formula	space group	case	method	remark	result
InN	-	Re-for-In substitution, with chemical potentials relative to the elements of -0.07 eV for Re and 0 eV for In	r2SCAN with HSE06 band edges	an unsure finite-size correction; not checked against measurements	formation energy with Fermi level at valence band top (charge +4) -3.18 eV; formation energy with Fermi level in mid gap -1.83 eV
ordered AlSb₀.₅As₀.₅	P4̄m2	H-for-As substitution, an ordered alloy, in the growth that favours it most, with chemical potentials relative to the elements of -0.71 eV for H and -1.22 eV for As	r2SCAN+rVV10 with HSE06 band edges	the defect may not keep this charge in a larger cell; not checked against measurements	formation energy with Fermi level at valence band top (charge -2) 5.55 eV
ordered Hf₀.₅Zr₀.₅O₂	P1̄	Ag-for-Hf substitution, an ordered alloy, in the growth that favours it most, with chemical potentials relative to the elements of 0 eV for Ag and -9.21 eV for Hf	r2SCAN with HSE06 band edges	not checked against measurements	formation energy with Fermi level at valence band top (charge +1) 2.97 eV; formation energy with Fermi level at valence band top (charge 0) 4.21 eV; formation energy with Fermi level at valence band top (charge -1) 5.31 eV; formation energy with Fermi level at valence band top (charge -2) 7.54 eV; formation energy with Fermi level at valence band top (charge -3) 10.50 eV; formation energy with Fermi level in mid gap 2.17 eV
quartz-type GeO₂	-	As at an interstitial site, with the pure elements as reservoirs	HSE06	a lower state may be missing; not checked against measurements	formation energy with Fermi level at valence band top (charge +1) -0.41 eV
orthorhombic PbZrO₃	-	Sc-for-Zr substitution, in the growth that favours it most, with chemical potentials relative to the elements of -8.01 eV for Sc and -9.04 eV for Zr	r2SCAN with HSE06 band edges	not checked against measurements	formation energy with Fermi level at valence band top (charge -1) 1.63 eV; formation energy with Fermi level in mid gap -0.30 eV
ordered In₀.₂₅Al₀.₇₅P	P4̄3m	Li at an interstitial site, an ordered alloy, in the growth that favours it most, with chemical potentials relative to the elements of -0.98 eV for Li	r2SCAN with HSE06 band edges + a hydrogenic model with r2SCAN's band mass	a lower state may be missing; not checked against measurements	formation energy with Fermi level at valence band top (charge 0) 1.54 eV
ordered Ga₀.₅Al₀.₅Sb	P4̄m2	N at an interstitial site, an ordered alloy, in the growth that favours it most, with chemical potentials relative to the elements of -2.87 eV for N	r2SCAN+rVV10 with HSE06 band edges	a lower state may be missing; not checked against measurements	formation energy with Fermi level at valence band top (charge +1) 4.01 eV; formation energy with Fermi level at valence band top (charge 0) 4.09 eV; formation energy with Fermi level at valence band top (charge -1) 4.72 eV; formation energy with Fermi level at valence band top (charge -3) 7.76 eV; formation energy with Fermi level in mid gap 4.09 eV
ordered Ga₀.₇₅Al₀.₂₅P	P4̄3m	Ir-for-Al substitution, an ordered alloy, in the growth that favours it most, with chemical potentials relative to the elements of -1.21 eV for Ir and -0.86 eV for Al	r2SCAN with HSE06 band edges	a lower state may be missing; not checked against measurements	formation energy with Fermi level at valence band top (charge +1) 1.85 eV; formation energy with Fermi level at valence band top (charge 0) 2.97 eV